At the DFT (r2SCAN) level, Sr2V2O7 in C2/m shows an electron effective mass along a direction 17° from [10−1] of 2.6 m0, an electron effective mass along a direction 7° from [101] of 3.8 m0 and an effective mass of electrons along the crystallographic b axis of 16 m0.